First-principles data

Compound & Space group & Case & Method & Remark & Result \\
\hline
wurtzite AlN & - & pair made of a native N interstitial and a native N interstitial (N$_\text{i}$–N$_\text{i}$), charge -1, spin 1/2, about C1 symmetry, nucleus: N with 4 Al at 1.82 to 1.95 Å, 2.39 Å from the atom with the most spin & PBEsol on HSE06 geometries & - & isotropic ¹⁴N hfcc 6.84 MHz; dipolar hyperfine coupling T of ¹⁴N (A∥ = A$_{iso}$ + 2T) 2.93 MHz; ¹⁴N quadrupole coupling constant e²qQ/h -1.07 MHz; spin density integrated over the atom's Voronoi cell 0.057 electrons \\
Ir/Re(0001) (single adatom) & - & - & r2SCAN+rVV10 & this method missed its lab check on barriers & adatom migration barrier for hopping in the most favourable direction 0.709 eV \\
single Ta adatom at a square-microfacet (A-type) step on the Pt(111) surface & - & - & transition-state theory on PBEsol & the same calculation in r2SCAN+rVV10 missed its lab check on barriers; the adatom is metastable, as it's lower once it enters or rearranges the surface; only a scale, as the barrier is under 3 kT & Γ$_{hop}$ per path on the terrace at 400 °C 2.8e+11 s⁻¹ \\
In-Ga-Zn oxide (amorphous, 5:1:3 metal atomic ratio) & - & O atom (bonded to 2 In and 2 Zn; 2.52 Å from the defect) at interstitial H (charge +1; as a hydroxyl; nearest metals In at 2.5 Å, In at 2.6 Å, Zn at 2.6 Å, In at 2.7 Å and Zn at 2.7 Å) & r²SCAN & such values missed their lab check; a learned potential made the glass & ¹⁷O quadrupole coupling C_Q (eQV_zz/h) -2.10 MHz; quadrupolar asymmetry parameter η$_Q$ 0.80 \\
a single Sb adatom at a close-packed step of V(110) & - & - & transition-state theory on r2SCAN+rVV10 with PBEsol's prefactor & this method missed its lab check on barriers; the prefactor is assumed, and may be tenfold off & single-path rate of adatom descent at the step via atomic exchange at 25 °C 3.1e+08 s⁻¹; single-path rate of adatom descent at the step via atomic exchange at 100 °C 1.7e+09 s⁻¹; single-path rate of adatom descent at the step via atomic exchange at 250 °C 1.2e+10 s⁻¹; single-path rate of adatom descent at the step via atomic exchange at 400 °C 3.5e+10 s⁻¹ \\
gaseous SnMeI3 & - & name: triiodo(methyl)tin & G0W0@ωB97X-D3(BJ)//ωB97X-D3(BJ) & - & vertical ionization energy from occupied level 1 (counted from the HOMO, degenerate levels as one) 9.8 eV \\
(0001)-oriented α-Al$_2$O$_3$ with its surface hydroxylated to 15.3 bridging OH per nm² & - & surface O atom (bonded to 2 Al, and to Co of the adsorbate; accepting an H bond from O; 0.1 Å below the adsorbate-free surface's top heavy atom) beside the adsorbed product of the step O-H* + CoCp2 → O-Co(C5H5)* + CpH, coverage = 0.73/nm2 & r2SCAN ΔSCF on r2SCAN+rVV10 geometries & its lab check passed, but had no case like this; the program warned about the relaxation's electronic state; the product may have lower forms & O 1s core ionization energy (relative to the vacuum level of the surface with no adsorbate, calibrated using one experimental peak) 533.10 eV; O 1s binding energy shift relative to the substrate peak -1.14 eV; O 1s XPS shift due to initial-state effects, measured from the substrate's own peak -0.99 eV; ΔBE_final(O 1s) vs. substrate peak -0.15 eV \\
aqueous cleavage of the Ge-O bond of Ge(GeH3)2(OH)-OGeH3 (a cluster model of germanium's native oxide) by HF with H3O⁺ & - & direct mechanism with no adduct intermediate, 3 additional explicit waters, preformed etchant complex at 1 mol/L & PBE0-D3(BJ)/SMD//B3LYP-D4 & this method missed its lab check; the change with temperature is unreliable; a lower path may exist & log10 of the per-bond transition state theory rate in s⁻¹ at 80 °C with 1 M preformed etchant complex 7.9 \\
zinc-blende GaAs & - & Hg atom occupying a Ga lattice site (HgGa), charge -1, atom: Ga with 4 As at 2.41 to 2.46 Å, 4.0 Å from the defect & PBEsol ΔSCF on r2SCAN geometries & such values missed their lab check, which had only other elements; one k-point can split like atoms by about 0.3 eV & E$_B$(Ga 2p) − E$_B$(Ga 2p, perfect crystal) -0.27 eV \\
amorphous Ga-Zn oxide (Ga:Zn = 2:1) & - & O atom (bonded to 1 Ga and 3 Zn; 2.74 Å from the defect) at an O vacancy holding two H (charge 0; as two H on metals; the missing O was bonded to 2 Ga and 2 Zn; nearest metals Ga at 2.2 Å, Ga at 2.4 Å, Zn at 2.5 Å, Zn at 2.6 Å and Ga at 3.6 Å) & r²SCAN & not checked against measurements; a learned potential made the glass; with the core hole its sign may differ & O 1s BE shift (initial state only) vs. mean O BE of the defect-free film 0.11 eV; ΔE$_B$(O 1s, initial state) with respect to the same site in the defect-free cell -0.02 eV \\
amorphous oxide of In and Ga in the atomic ratio 1:2 & - & In atom (bonded to 6 O at 2.11 to 2.35 Å), pristine, quenched model 7 & r2SCAN with semicore states & such values missed their lab check, which had only other elements; a learned potential made the glass & ¹¹⁵In nuclear quadrupole coupling constant (C_Q) 178 MHz \\
ZnSe (F-43m) with Na on 1.56% of the Zn sites (3.4×10²⁰ cm⁻³) & - & periodic array of neutral dopants, at the undoped r2SCAN lattice, no spin-orbit coupling & LAK on r2SCAN geometries & not checked against measurements & relative band velocity at E$_F$ (doped/undoped, with the dopant-array band-folding correction) 0.86; retained spectral weight (unfolded band, Fermi surface) 83 %; relative Na weight in the band's Fermi-surface states 0.2 %; wavefunction weight of the undoped band on the replaced atom at k$_F$ 0.4 % \\
reaction Ni(iPr-dad)2* → Ni(CH3CH(CH3)NCHCHNC(CH3)CH3)(iPr-dad)* + H* on Al/Ni-terminated NiAl(110) precovered with 0.6 iPr-dad per nm² & - & 1.64 nm² cell, iPr-dad: 1,4-diisopropyl-1,4-diazabutadiene & RPBE//rev-vdW-DF2 & - & coverage-induced shift of the transition-state energy from its clean-surface value, both relative to the gas phase 0.67 eV \\
zinc-blende InP & F$\bar{4}$3m & Bi atom occupying an In lattice site (BiIn), total spin moment of 0 μB in the +2 charge state and 1 μB in the +1 charge state & r²SCAN & this method missed its lab check & (+/2+) double donor level above the valence band 0.02 eV; (+/2+) double donor level below the conduction band 1.01 eV \\
AlH$_2$[MeC(NMe)2] on the Cu(111) surface & - & Me-amd: N,N'-dimethylacetamidinate & rev-vdW-DF2 & some starts fell apart, so it may be short-lived & ΔZPE of adsorption 0.04 eV; adsorbate net charge from Bader charge analysis 0.19 e; Δφ on adsorption at 0.9 nm² per adsorbate -1.27 eV; highest-frequency harmonic mode of the adsorbate 3080 cm^-1 \\
Pt(MeCp)Me3 adsorbed on bare β-Si3N4(0001) & - & molecular adsorption, coverage 0.67 nm⁻² & r2SCAN+rVV10 & partly dissociated, with a bond stretched by over 18%; the surface is metastable, as it has a lower form; at best metastable, as a reacted form is lower in r2SCAN+rVV10 & substrate deformation energy E$_{def}$,sub 0.85 eV; adsorbate distortion energy 2.69 eV; adsorbate-slab interaction energy, excluding deformation energies -5.95 eV; change in nonlocal dispersion energy on adsorption -0.70 eV \\
Mg$_3$CdTe$_4$ & P$\bar{4}$3m & Re atom occupying a Mg lattice site (ReMg), alloy with an ordered atomic arrangement & r2SCAN+rVV10 & the spin is unsure & number of singly occupied orbitals in the +3 charge state 2; number of singly occupied orbitals in the -1 charge state 4 \\
amorphous oxide of In and Zn in the atomic ratio 1:1 & - & O atom (bonded to 3 In; 2.45 Å from the defect) at interstitial H (charge -1; as a hydroxyl; nearest metals In at 2.6 Å, In at 2.7 Å, In at 3.2 Å, In at 3.2 Å and In at 3.4 Å) & LAK on r2SCAN geometries & such values missed their lab check; a learned potential made the glass; it may ionize in a larger cell; metals trap two of the electrons, and in HSE06 such forms are almost never as stable as charge +1 & ¹⁷O quadrupole coupling C_Q (eQV_zz/h) -3.13 MHz \\
gas-phase protolysis TaCp(CO)4 + CH$_3$OH → Ta(CH$_3$O)(CO)$_4$ + CpH & - & - & PBE0-D3(BJ)//ωB97X-D3(BJ) & the same calculation in ωB97M-V missed its lab check on transition metals' reaction enthalpies & heat of reaction ΔH at 298 K 111.7 kJ/mol \\
MoC & P-6m2 & F trapped at a vacancy of C & r²SCAN & not checked against measurements & base-10 logarithm of the number of vacancies per host atom needed to bind half of the fluorine atoms at 100 °C -65.9; base-10 logarithm of the number of vacancies per host atom needed to bind half of the fluorine atoms at 400 °C -36.5; base-10 logarithm of the number of vacancies per host atom needed to bind half of the fluorine atoms at 800 °C -22.8 \\
In-Ga-Zn oxide (amorphous, 1:3:2 metal atomic ratio) & - & Zn atom (neighbours O at 1.93, 1.97, 2.04 and 2.16 Å; nearest metal Zn at 2.68 Å; 3.68 Å from the defect) at interstitial H (charge +1; as a hydroxyl; nearest metals Ga at 2.4 Å, In at 2.6 Å, Ga at 2.7 Å, Zn at 2.9 Å and Ga at 3.2 Å) & LAK ΔSCF on r2SCAN geometries & not checked against measurements; a learned potential made the glass; without the cell's charged background, about 0.2 eV higher per unit of positive charge & core-electron binding energy shift ΔCEBE of Zn 2p from the Zn mean in the defect-free film 0.24 eV \\
hydroxylated anatase TiO$_2$ (001) facet with 4.7 singly coordinated OH groups per nm² & - & F atom (bonded to Mo; F-Mo 1.84 Å; one of 2 alike) of intact adsorbed MoF6, coverage = 0.78/nm2 & r2SCAN+rVV10 & the real surface's full reconstruction is left out; at best metastable, as a reacted form is lower & height h above the top non-H atom of the adsorbate-free slab 2.5 Å \\
amorphous oxide of In and Zn in the atomic ratio 1:5 & - & Zn atom (bonded to 3 O; to 4 O without the defect; 3.76 Å from the defect) at an O vacancy holding two H (charge +2; as one H on metal and a hydroxyl; the missing O was bonded to 4 Zn; nearest metals Zn at 1.7 Å, Zn at 2.0 Å, Zn at 2.2 Å, Zn at 2.6 Å and In at 3.1 Å) & r²SCAN & such values missed their lab check; a learned potential made the glass; includes a lasting rearrangement of the glass & nuclear quadrupole coupling constant C_Q of ⁶⁷Zn 49.3 MHz; quadrupolar asymmetry parameter η$_Q$ 0.18 \\
reaction between adsorbed cyclo[C(C(CH$_2$)(CH$_3$))CHCHC(CH$_3$)(O)CHCH] and adsorbed O that yields adsorbed cyclo[C(C(CH)(CH$_3$))CHCHC(CH$_3$)(O)CHCH] and OH on Ru(10$\bar{1}$1) & - & - & r2SCAN+rVV10//rev-vdW-DF2 & not checked against measurements & reaction energy E$_{rxn}$, non-interacting separate adsorbates 0.26 eV \\
surface reaction AlH(Me-amd)(ads) → AlH(ads) + Me-amd(ads) on Co(0001) & - & Me-amd: N,N'-dimethylacetamidinate & RPBE//rev-vdW-DF2 & this method puts whole depositions too far uphill & reaction energy E$_{rxn}$, non-interacting separate adsorbates 1.55 eV \\
wurtzite GaN & P63mc & B on Ga's site next to Cd on Ga's site, charge -1, C1 symmetry & HSE06 at r2SCAN's lattice & - & length of the shortest B–N bond at the defect center 1.577 Å \\
Si$_2$Cl$_6$* → SiCl$_2$SiCl$_3$* + Cl* on Ni/Si-terminated NiSi(111) with 5.2 Cl/nm² preadsorbed & - & slab area 1.16 × 10⁻¹⁴ cm² per cell & RPBE//rev-vdW-DF2 & the barrier may be too high, as the path starts above the reactants' lowest state; the layer rearranges into a higher form than its reference, and a lower one may exist; the search may have missed a lower arrangement of the layer; the reactant is unbound in this method, so this means little & reaction barrier measured from the adsorbed reactant 2.58 eV \\
tetragonal rutile SnO$_2$ & - & native O interstitial (O$_\text{i}$), total spin moment of 1 μB in the +1 charge state and 0 μB in the 0 charge state & DD-r2SCAN & - & (0/+) donor level above the valence band 1.46 eV; (0/+) donor level below the conduction band 2.53 eV \\
HfF$_4$(100) & - & reaction Hf(OH)3* + F* + H2O(g) → Hf(OH)4* + HF(g) at a top Hf atom (originally bonded to 6 F), periodic surface cell, 1.52 nm² in area & r2SCAN+rVV10 & not checked against measurements & reaction energy of ligand uptake 0.41 eV \\
GeS$_2$ glass & - & reaction Ge-S + H2S → Ge-SH + H-S of one molecule with one Ge-S bond, attack on Ge bonded to 4 S, cleaving one typical 2.21 Å bond to S that bridges 2 Ge at 98° & r2SCAN on r2SCAN+rVV10 geometries & barely checked against measurements; a learned potential made the glass; probably about 0.2 eV too low, to judge by coupled cluster on molecules & saddle-point energy (isolated molecule + pristine glass taken as zero) 1.68 eV; energy barrier relative to the most stable pre-reaction complex at the bond 1.03 eV \\
Al$_3$O$_3$N glass & - & reaction Al-O + NH3 → Al-NH2 + H-O of one molecule with one Al-O bond, cleavage of one typical 1.86 Å bond between the attacked Al (bonded to 5 O, 1 N) and O (bonded to 3 Al, at 129° and 140° to the cleaved bond) & transition-state theory on r2SCAN+rVV10 & not checked against measurements; a learned potential made the glass; other bonds change too; may be several orders of magnitude too high; the search is unsure in glasses with a metal; rough, as the saddle's unstable mode wasn't resolved; includes a lasting rearrangement of the glass; no tunnelling or back reaction & common logarithm of the rate per bond in s⁻¹ at sorption equilibrium with 1 bar of gas at 25 °C -55.8 \\
TiAl & P4/mmm & L1₀ structure, shear on the (001) plane in the [110] direction, all other stress components relaxed & r²SCAN & run without spin, though a magnetic state lies lower at the highest stress & interatomic distance of the most elongated Ti-Al neighbor pair at 0% applied shear strain 2.842 Å; interatomic distance of the most elongated Ti-Al neighbor pair at 1.4% applied shear strain 2.856 Å; interatomic distance of the most elongated Ti-Al neighbor pair at 3.5% applied shear strain 2.880 Å; interatomic distance of the most elongated Ti-Al neighbor pair at 7% applied shear strain 2.924 Å; interatomic distance of the most elongated Ti-Al neighbor pair at 10.5% applied shear strain 2.972 Å; interatomic distance of the most elongated Ti-Al neighbor pair at 14% applied shear strain 3.024 Å \\